Formula, Case, Functional, Result
intermediate in the aqueous cleavage of the Ga-O bond of Ga(OH)2(H2O)-OSi(OH)3 (a cluster model of a silicate of Ga) by F⁻, "3 further explicit waters, etchant at 1 mol/L, a path on which the metal first binds the new group; at this point: with the bond whole and a new group other than water on the metal", ωB97M-V/SMD//B3LYP-D4, WBI(Ga–O_leaving) 0.62; q_IAO(central Ga) 1.40 e; intrinsic atomic orbital (IAO) charge of the departing oxygen -1.03 e; new-bond Ga–F Wiberg index 0.57
"second transition state in the aqueous cleavage of the Ga-O bond of Ga(OH)2(H2O)-OZn(OH)(H2O)2 (a cluster model of an oxide of In, Ga, Zn or Sn, such as IGZO or ITO) by H2O2 (keeping its O-O bond)", "3 further explicit waters, etchant at 1 mol/L, a path on which the metal first binds the new group; at this point: Ga-O breaks", ωB97M-V/SMD//B3LYP-D4, WBI(Ga–O_leaving) 0.17; intrinsic atomic orbital (IAO) charge of the departing oxygen -0.99 e
first transition state (TS1) along the pathway by which H3PO4 breaks the Ga–O bond of Ga(OH)2(H2O)-OGa(OH)2(H2O) (a cluster representing Ga2O3) in water, "3 further explicit waters, etchant at 1 mol/L, a path on which the metal first binds the new group; at this point: Ga-O forms", ωB97M-V/SMD//B3LYP-D4, bond order (Wiberg) of the nascent Ga–O bond 0.21
the intermediate in the aqueous cleavage of the Ga-O bond of GaF2(H2O)-OGa(OH)2(H2O) (a cluster model of Ga2O3) by H3PO4, "3 further explicit waters, etchant at 1 mol/L, a path on which the metal first binds the new group; at this point: with the bond whole and a new group other than water on the metal", ωB97M-V/SMD//B3LYP-D4, WBI(Ga–O_leaving) 0.40; q_IAO(central Ga) 1.35 e; intrinsic atomic orbital (IAO) charge of the departing oxygen -0.81 e
earliest intermediate in the cleavage of the Ga-O bond joining Ga(OH)2(H2O) to OGa(OH)2(H2O) (a Ga2O3 cluster model) by aqueous H2O2 that keeps its O-O bond, "3 further explicit waters, etchant at 1 mol/L, a path on which the metal first binds the new group; at this point: with the bond whole and a new group other than water on the metal", ωB97M-V/SMD//B3LYP-D4, WBI(Ga–O_leaving) 0.46